{"formula": "Si(111) capped by a monolayer of H, one on each topmost Si", "case": "etch step (*Si)SiF3 + HF(g) + H2O(g) → *SiH + H2O(g) + SiF4(g) (HF breaking the last Si-Si back bond, with H2O as the proton's relay; once the site has reacted with 2 HF), 1.15 nm² cell", "xc": "r²SCAN+rVV10", "change in zero-point energy from the adsorbed state to the transition state [eV]": -0.14, "zero-point vibrational energy correction to the TS energy, with separated reactants as the zero of energy [eV]": 0.02, "ZPE correction to the co-adsorption energy of the two molecules in the pre-reaction state [eV]": 0.17}
{"formula": "clean Si-terminated Ge(001)-(2×1)", "case": "reaction SiH3CH3(g) → SiH2CH3* + H* (dissociative adsorption) at the two atoms of one dimer (bare Si and bare Si), 2.56 nm² cell", "xc": "r²SCAN+rVV10", "ΔE_ZPE of the intrinsic activation barrier (adsorbed state → TS) [eV]": -0.02, "ZPE correction to the apparent activation barrier, measured from the separated reactants [eV]": 0.01, "ΔZPE_ads before reaction [eV]": 0.02, "ZPE(product) − ZPE(separated reactants) [eV]": 0.04}
{"formula": "amorphous Si3N4 with 4.3 NH2 and 4.3 NH per nm²", "case": "etch step (*N)3SiF + H2O(g) → (*N)2SiF(OH) + *NH (H2O breaking the Si-N back bond), at a site where one Si atom starts bonded to F at 1.59, N at 1.73, N at 1.76, N at 1.78 Å, 1.16 nm² cell", "xc": "r²SCAN+rVV10", "remark": "one patch of a glass that a learned potential made; one site of one small amorphous model; the surface is metastable, as it has a lower form", "change in zero-point energy from the adsorbed state to the transition state [eV]": -0.06, "zero-point vibrational energy correction to the TS energy, with separated reactants as the zero of energy [eV]": 0.02, "zero-point energy correction to the pre-reaction adsorption energy [eV]": 0.09}
{"formula": "α-cristobalite SiO2(101) with 4.9 single silanols per nm²", "case": "reaction O-Si(nPr)(OMe)2* + H2O + H2O → O-Si(nPr)(OH)(OMe)* + MeOH + H2O (co-reactant's ligand exchange; following O-H* + Si(nPr)(OMe)3 → O-Si(nPr)(OMe)2* + MeOH; the grafted Si is bonded to one O of the surface), 1.63 nm² cell", "xc": "r²SCAN+rVV10", "ΔE_ZPE of the intrinsic activation barrier (adsorbed state → TS) [eV]": 0.01, "ZPE correction to the apparent activation barrier, measured from the separated reactants [eV]": 0.23, "zero-point correction to the co-adsorption energy of both molecules before reaction [eV]": 0.22, "ZPE contribution to the overall reaction energy, with reactants and products both at infinite separation [eV]": 0.05}